DFT results

methyl-terminated amorphous SiO$_{2}$ with residual OH (2.8 Si-CH$_{3}$ and 1.4 OH per nm²), a model of SiOCH, inhibitor layer of isopropanol (bound by iPrOH + OH* → C3H7O* + H2O), supercell area of 1.45 nm² / rev-vdW-DF2//r²SCAN+rVV10 (remark: r2SCAN+rVV10 missed its lab check on layers' densities and losses; another form might fill its gaps; one patch of a glass that a learned potential made; the slab may have a lower form; this layer may not form) / reaction energy per added molecule from 0 to 0.7 per nm²: -0.27 eV / reaction energy per added molecule from 0.7 to 1.4 per nm²: 0.96 eV
gas-phase dissociative electron attachment e⁻ + ScH(OMe)2 → Sc(OMe)2⁻ + H / PBE0-D3(BJ)//ωB97X-D3(BJ) (remark: not checked against measurements) / thermochemical threshold at 0 K: 2.33 eV
aqueous ligand substitution [Ta(O$_{2}$)$_{2}$(OH)$_{2}$(H$_{2}$O)]⁻ + H$_{2}$O$_{2}$ → [Ta(O$_{2}$)$_{3}$(H$_{2}$O)$_{2}$]⁻ + H$_{2}$O, ligand, in any protonation state: peroxide / r²SCAN-D4/SMD//B3LYP-D4 with no outer waters (remark: not checked against measurements, and ωB97M-V/SMD's mean absolute error on binding constants is 8.1 log units) / log K at 25 °C: -0.2
gas-phase dissociative electron attachment e⁻ + WO2Me → W(O)Me⁻ + O / ωB97M-V//ωB97X-D3(BJ) (remark: not checked against measurements) / thermochemical threshold at 0 K: 5.92 eV
isolated system of one neutral fluorine atom and one neutral sodium atom, lowest electronic state found, relative to the separated-atom limit / scalar-relativistic LDA (remark: not checked against measurements) / pair interaction energy at an interatomic distance of 0.1 Å: 7560.0 eV / pair interaction energy at an interatomic distance of 0.125 Å: 5300.8 eV / pair interaction energy at an interatomic distance of 0.15 Å: 3908.8 eV / pair interaction energy at an interatomic distance of 0.2 Å: 2359.9 eV / pair interaction energy at an interatomic distance of 0.25 Å: 1542.4 eV / pair interaction energy at an interatomic distance of 0.3 Å: 1040.9 eV
2H-aluminium nitride, $\mathrm{As_{Al}}$ defect, charge -3, spin 1/2, about C1 symmetry, nucleus: N with 3 Al at 1.79 to 1.81 Å, 2.57 Å from the atom with the most spin / HSE06 hybrid DFT (remark: this charge is never the stable one) / PAW-sphere p spin population of the atom: 0.115 electrons
CCHCHCHC(C)CHC(ads) → CCHC(C)CHCHCC(ads) + H(ads) on Ru(0001) at an O precoverage of 3.9 nm⁻², A = 1.02 nm² / r²SCAN+rVV10//rev-vdW-DF2 (remark: the same calculation in rev-vdW-DF2 missed its lab check on clean surfaces' barriers; the layer rearranges into a higher form than its reference, and a lower one may exist) / E$_{a}$,rev (from separately adsorbed products): 0.79 eV
a-InGaZnO (In:Ga:Zn = 10:1:1), 11 O atoms (those within 4 Å of the defect) at an O vacancy (charge 0; the missing O was bonded to 3 In; nearest metals In at 1.3 Å, In at 1.9 Å, In at 2.5 Å, In at 3.6 Å and In at 3.6 Å) / r2SCAN meta-GGA (remark: not checked against measurements; a learned potential made the glass; includes a lasting rearrangement of the glass) / mean initial-state O 1s core-level shift (CLS) in binding energy vs. the same atoms without the defect: 0.08 eV
Nb(110) with 3.3×10¹⁴ Cl/cm² on its terrace, etch step *NbOCl2 + *Cl → NbOCl3(g) (the Nb is an adatom, and takes Cl from the terrace), cell area 1.23 nm² / transition-state theory on rev-vdW-DF2//r²SCAN+rVV10 (remark: not checked against measurements; the products lie above the transition state; the saddle may be that of another motion) / lg k from the beginning of the path, k in s⁻¹, at 25 °C: 2.8 / lg k from the beginning of the path, k in s⁻¹, at 250 °C: 7.1 / lg k from the beginning of the path, k in s⁻¹, at 600 °C: 9.4
bare Si(100), with buckled dimers (p(2×2)), adsorbed product of the step SiMe3Cl → SiMe3* + Cl*, coverage 0.85 per nm² / r²SCAN on r²SCAN+rVV10 geometries (remark: the product may have lower forms) / vacuum level with the adsorbate relative to that of the adsorbate-free surface: -0.36 eV
free-standing monolayer InSe / r²SCAN+rVV10 + SOC (remark: such values missed their lab check) / E$_{VBM}$ vs. vacuum: -6.24 eV
CH$_{3}$CH$_{2}$CH$_{2}$ adsorbed on the (110) facet of Al$_{3}$Ta with Al as the terminating layer / rev-vdW-DF2 (remark: this method missed its lab check) / E$_{f}$ (vs. CH$_{4}$(g), H$_{2}$(g)): 1.55 eV
tetragonal P42/nmc phase of Hf$_{0.5}$Zr$_{0.5}$O$_{2}$ with Y (3.12% of cation sites) and Sc (3.12% of cation sites), charge-balanced by vacancies on 1.56% of the O sublattice, stress-free, Hf$_{15}$Zr$_{15}$YScO$_{63}$ SQS supercell, one configuration / HSE06 on r²SCAN+rVV10 geometries (remark: the same calculation in r2SCAN+rVV10 missed its lab check) / E − E_Pca2_1: 27.7 meV per formula unit
an extra Cu atom in borophosphosilicate glass with three B and two P to 14 Si, Fermi level at mid-gap / r²SCAN+rVV10 on r²SCAN geometries (remark: not checked against measurements; the glass is a bond-switching model) / stable charge state q: 1 e
alpha-aluminum(III) oxide (R$\bar{3}$c, rhombohedral), $\mathrm{O_{i}}$ defect, charge +1, spin 1/2, about C1 symmetry, nucleus: O with 4 Al at 1.85 to 2.06 Å, 2.2 Å from the atom with the most spin / r²SCAN on HSE06 geometries (remark: in a test radical the isotropic part was over 25% off the all-electron value) / isotropic ¹⁷O hyperfine constant A$_{iso}$: -34.0 MHz / ¹⁷O axial hyperfine parameter b with A∥ = a + 2b: -26.8 MHz
gas-phase dissociative ionization e⁻ + Si(allyl)F3 → SiF3 + allyl⁺ + 2 e⁻ / ωB97M-V//ωB97X-D3(BJ) (remark: not checked against measurements) / thermochemical threshold at 0 K: 11.68 eV
O$_{2}$* → 2 O* on Ni/Si-terminated NiSi(111) / r²SCAN+rVV10//rev-vdW-DF2 (remark: not checked against measurements) / reaction energy for separately adsorbed reactants and products: -4.63 eV
HO$_{2}$⁻-mediated Ge–H bond oxidation of the SiGe model cluster GeH(SiH$_{3}$)(OH)–H in aqueous solution, 3 more waters included explicitly, 1 mol dm⁻³ etchant, oxidation proceeds stepwise / B3LYP-D4/C-PCM (remark: this method missed its lab check; ωB97M-V's barriers for Ge and SiGe are far above those from measured etch rates) / free-energy increase ΔG at 25 °C between the two states identified by ωB97M-V as setting the barrier: 101.4 kJ mol⁻¹
a-InGaZnO (In:Ga:Zn = 1:2:1), O atom (bonded to 3 In and 1 Zn; 3.88 Å from the defect) at an O vacancy (charge 0; the missing O was bonded to 1 In, 1 Ga and 1 Zn; nearest metals Ga at 1.6 Å, Zn at 1.8 Å, In at 2.0 Å, Zn at 3.4 Å and Ga at 3.5 Å) / r2SCAN meta-GGA (remark: such values missed their lab check; a learned potential made the glass) / ¹⁷O quadrupole coupling constant (C_Q): -2.50 MHz / quadrupolar asymmetry parameter η$_{Q}$: 0.45
gaseous Si(CF3)2, name: bis(trifluoromethyl)silicon / ωB97M-V//ωB97X-D3(BJ) / Si 3p character of the excess-electron orbital in the relaxed anion: 88 % / F 2p character of the excess-electron orbital in the relaxed anion: 5 % / C 2p character of the excess-electron orbital in the relaxed anion: 5 % / √⟨r²⟩ of the excess-electron orbital at the anion's equilibrium structure: 1.8 Å
clean (0001) surface of cobalt, reaction HfCp(OMe)3 → Hf(OMe)3* + C5H5* (HfCp(OMe)3 = (cyclopentadienyl)trimethoxohafnium), 0.84 nm² supercell, gas pressure 10 Pa / transition-state theory on rev-vdW-DF2//r²SCAN+rVV10 (remark: this method missed its lab check on sticking probabilities; crowded by its periodic images; the product can fall back, so it assumes a further step that takes 1 s; the saddle covers only part of the step; the saddle may be that of another motion; with estimated vibrations) / log10 of the net rate per site in s⁻¹ at 150 °C, ignoring competing reactions: 4.1 / log10 of the net rate per site in s⁻¹ at 250 °C, ignoring competing reactions: 3.8 / log10 of the net rate per site in s⁻¹ at 350 °C, ignoring competing reactions: 1.7 / log10 of the net rate per site in s⁻¹ at 450 °C, ignoring competing reactions: -0.9
polar orthorhombic (Pca21) ZrO$_{2}$ with Sr on 3.12% of the cation sites and compensating vacancies on 1.56% of the O sites, ε$_{xx}$ = ε$_{yy}$ = +2% referred to the polar phase's (111) plane, this phase's own lowest-energy orientation, one SQS realization, Zr$_{31}$SrO$_{63}$ / r²SCAN+rVV10 / effective coordination number of Sr: 6.3 / average bond length of Sr: 2.457 Å / effective coordination number of Zr: 6.5 / average bond length of Zr: 2.150 Å / effective coordination number of O: 3.3 / average bond length of O: 2.152 Å
non-polar orthorhombic (Pbcn) HfO2 with uncompensated vacancies on 1.56% of the O sites, constrained to polar-phase (001) (ε$_{biaxial}$ = -2%), own most stable orientation, Hf$_{32}$O$_{63}$ per cell / DFT (PBEsol) (remark: not checked against measurements) / pseudocubic lattice parameter, shortest axis: 4.916 Å / pseudocubic lattice parameter b$_{pc}$, with a$_{pc}$ ≤ b$_{pc}$ ≤ c$_{pc}$: 5.122 Å / largest of the three pseudocubic cell lengths: 5.716 Å
the reaction SiH3OC(CH3)(CHC(CH3)(O))* → acac* + SiH3* on Si-terminated IrSi(011) (axes b < a < c), acac: acetylacetonate / rev-vdW-DF2 (remark: this method missed its lab check; the path may rise further; it probably has a faster way to split; only an estimate, as no saddle converged; further bonds break past the saddle) / apparent activation barrier, referenced to the gas-phase reactant: -0.76 eV
the aqueous cleavage of the Si-N bond of Si(NH2)3-NH2 (a cluster model of silicon nitride) by H2O2 (keeping its O-O bond), 3 further explicit waters, etchant at 1 mol/L, associative path / PBE0-D3(BJ)/SMD//B3LYP-D4 (remark: this method missed its lab check) / reactant-complex free energy at 25 °C, referenced to the free reactants: -1.1 kJ mol⁻¹ / first transition-state free energy referenced to the reactants at infinite separation (silicon–oxygen bond formation, 25 °C): 49.6 kJ mol⁻¹ / ΔG(INT) vs. separated reactants (adduct, 25 °C): -10.0 kJ mol⁻¹ / free energy of the second transition state (Si–N bond breaking) relative to the isolated reactants at 25 °C: 4.9 kJ mol⁻¹ / Gibbs free energy change from the separated reactants to the product complex at 25 °C: -56.2 kJ mol⁻¹
the gas-phase reaction SiF2(CH3)2 → SiF(CH2)(CH3) + HF / rev-vdW-DF2//PBE0-D3(BJ) (remark: the same calculation in ωB97M-V missed its lab check on main-group barriers; the saddle lies below the separated products) / enthalpy of activation at 298 K for a single step: 339.1 kJ mol⁻¹
H$_{2}$S on Mo(110) precovered with 0.5 ML O in threefold hollow sites, (2×1) cell, undissociated, 0.89 molecules/nm² / RPBE (remark: not checked against measurements; at best metastable, as a reacted form is lower in r2SCAN+rVV10) / adsorbate binding energy E$_{b}$ (more negative = stronger binding): -0.16 eV
gas-phase reaction BCpMe2 → BCpMe + Me / a collision-limit estimate on ωB97M(2)//PBE0-D3(BJ) (remark: not checked against measurements) / upper-bound log10 k(p→∞) at 200 °C, with k in s⁻¹: -26.6 / upper-bound log10 k(p→∞) at 300 °C, with k in s⁻¹: -18.7 / upper-bound log10 k(p→∞) at 400 °C, with k in s⁻¹: -13.2
perovskite SrTiO3 with 1 In for Ti and 1 F for O in 8 formula units, lowest arrangement found, stress-free, space group P1, pseudocubic axes a ≤ b ≤ c / DFT-LDA (remark: the same calculation in PBEsol on the r2SCAN+rVV10 structure missed its lab check) / electronic contribution to the permittivity along a: 5.70 / ε$_{∞}$ along b: 5.74 / ε$_{∞}$ along c: 5.49
ruthenium monoaluminide (RuAl) (Pm$\bar{3}$m, cubic), lithium diffusing by the vacancy mechanism, Ru-site substitutional–vacancy pair, vacancy also on the Ru site / r2SCAN meta-GGA (remark: not checked against measurements; an upper bound; activation energies built on it missed their lab check) / E$_{m}$ (3D): 2.29 eV / highest transition-state energy among the impurity hops, referenced to the ground-state impurity–vacancy complex: 1.13 eV
CH$_{3}$CH$_{2}$CHCH$_{2}$ on Rh(211) / rev-vdW-DF2 / shortest C-Rh distance (adsorbate C, surface Rh): 2.11 Å / shortest H-Rh distance (adsorbate H, surface Rh): 1.97 Å / maximum C–C bond distance in the adsorbate: 1.53 Å
Ta-adsorbed bcc W(100), 1 Ta atom per simulation cell, cell cross-section parallel to the surface: 161 Å² / r²SCAN + Boltzmann transport (remark: this method missed its lab check; the bare face reconstructs in this cell) / 1 - p (0 for a specular surface): 0.659 / thickness-normalized surface resistivity contribution, Δρ·t per surface, thick film: 12.82 μΩ cm nm / diffuse scattering cross-section per defect, σ$_{diff}$: 37.3 Å² / increase in ρt over the clean surface, normalized to 1 defect per nm²: 7.26 μΩ cm nm